According to r2SCAN+rVV10, a Zr atom (in Cl3Zr; bonded to 3 Cl, and to 2 F of the surface) of reacted ZrCl4 (split into Cl3FZr (with F from the slab, on F) and Cl (on Si)) on Si(111) with a full monolayer of F, one bound to each top Si atom (coverage 0.87 per nm²) (remark: an idealized termination; other products may be lower) has a shortest bond length Zr-Cl of 2.32 Å, a longest bond length Zr-Cl of 2.33 Å, a shortest bond length Zr-F (to the surface) of 1.95 Å, a longest bond length Zr-F (to the surface) of 2.54 Å and a height above the adsorbate-free surface's top heavy atom of 1.9 Å.